* Ga$_2$SeS, two-dimensional crystal: PBE+D3(BJ) (remark: doubtful) ionization potential 6.21 eV
* molybdenum telluride MoTe$_2$, two-dimensional crystal: PBEsol ionization potential 4.93 eV
* ScAsSe$_2$Te, two-dimensional crystal, on the lattice of ScSbSe2Te: r2SCAN (remark: doubtful) ionization potential 5.16 eV
* GeSb$_2$Se$_4$, two-dimensional crystal, -1.5% biaxial strain in its plane: LDA (remark: doubtful) ionization potential 5.63 eV
* ZrHfN$_2$Cl$_2$, two-dimensional crystal: PBE (remark: doubtful) ionization potential 6.66 eV
* thallium iodide TlI, two-dimensional crystal, +1.5% biaxial strain in its plane: PBE ionization potential 5.45 eV
* AsTeCl, two-dimensional crystal: rSCAN ionization potential 6.11 eV
* VPO$_3$, two-dimensional crystal: r2SCAN (remark: doubtful) ionization potential 5.16 eV
* Sb$_2$Se$_2$Te, two-dimensional crystal, -1.5% biaxial strain in its plane: PBEsol (remark: doubtful) ionization potential 5.30 eV
* indium gallium aluminum sulfide In$_2$GaAl$_3$S$_9$, two-dimensional crystal, on the lattice of In2GaSb3S9: PW91 (remark: doubtful) ionization potential 6.58 eV
* platinum oxide PtO$_2$, two-dimensional crystal: LDA ionization potential 7.10 eV
* GaSbSe2Te, sheet, +4.5% biaxial strain in its plane: PBE (remark: doubtful) ionization potential 5.67 eV
* GaAsSe$_2$Te, two-dimensional crystal: HSE06 (remark: doubtful) ionization potential 5.76 eV
* ScGe$_2$SbS$_5$, two-dimensional crystal: HSE06 (remark: doubtful) ionization potential 6.61 eV
* BiSbSe$_2$Te, two-dimensional crystal: r2SCAN ionization potential 5.84 eV
* tin lead oxide Sn$_3$PbO$_4$, two-dimensional crystal: PBEsol (remark: doubtful) ionization potential 5.47 eV